First-principles data

formula, space group, system, method, result
V3S4, P6_3/m, "bromine substitutional on sulfur (4-fold site), 12.5% Br doping", r²SCAN, "a 9.275 Å; length of lattice vector c 3.223 Å; ⟨dNN⟩ (dopant site, 4-fold coordination) 2.604 Å; change in cell volume per atom 2.379 %"
Ni2Cu3Al3, P-62m, "Ga substituting for Al, 1 in 9", r²SCAN, "a 6.497 Å; length of lattice vector c 2.699 Å; ⟨dNN⟩ (dopant site, 12-fold coordination) 2.594 Å; change in cell volume per atom 0.071 %"
Ca5AuZn4, P4/mmm, -, r²SCAN, a 3.628 Å; length of lattice vector c 18.41 Å
NiAs-type PdTe, -, "germanium substitutional on tellurium, substituted fraction x = 1/16", r²SCAN, "a 4.158 Å; length of lattice vector c 5.735 Å; ⟨dNN⟩ (dopant site, 6-fold coordination) 2.648 Å; change in cell volume per atom -1.193 %"
H4CuBO4Cl, P4/n, "Ge substituting for B, 1 in 4", r²SCAN, "a 6.316 Å; length of lattice vector c 5.619 Å; ⟨dNN⟩ (dopant site, 4-fold coordination) 1.751 Å; change in cell volume per atom 5.151 %"
Cs2H2Hg3OI8, P1, "zinc substitutional on mercury (4-fold site), substituted fraction x = 1/6", r²SCAN, "a 7.522 Å; lattice parameter b 7.822 Å; length of lattice vector c 11.65 Å; ⟨dNN⟩ (dopant site, 4-fold coordination) 2.632 Å; change in cell volume per atom -1.081 %"
LaLuTa2O8, P2, -, r²SCAN, a 5.188 Å; lattice parameter b 5.601 Å; length of lattice vector c 5.372 Å
BaAg2SnSe3Te, P1, "aluminum substitutional on tin, substituted fraction x = 1/4", r²SCAN, "a 6.707 Å; lattice parameter b 6.667 Å; length of lattice vector c 6.834 Å; ⟨dNN⟩ (dopant site, 4-fold coordination) 2.456 Å; change in cell volume per atom -2.814 %"
Ca2AlGeP, P2_1/m, "mercury substitutional on aluminum, 12.5% Hg doping", r²SCAN, "a 6.707 Å; lattice parameter b 4.200 Å; length of lattice vector c 8.560 Å; ⟨dNN⟩ (dopant site, 4-fold coordination) 2.735 Å; change in cell volume per atom 1.175 %"
MoRh3Al2, P4/mmm, -, r²SCAN, a 2.867 Å; length of lattice vector c 9.943 Å; theoretical density 9.316 g/cm3; mean distance to the closest neighbouring atom 2.585 Å; average bond length from Mo to its 12 closest atoms 2.793 Å
Sc2CrC2, C2/m, "V substituting for Cr, 1 in 6", r²SCAN, "a 10.24 Å; lattice parameter b 4.697 Å; length of lattice vector c 6.245 Å; ⟨dNN⟩ (dopant site, 3-fold coordination) 1.952 Å; change in cell volume per atom 0.661 %"
In2AlF6, C2/m, -, r²SCAN, a 7.872 Å; lattice parameter b 7.199 Å; length of lattice vector c 4.762 Å; angle β between the conventional lattice vectors a and c 112.9 °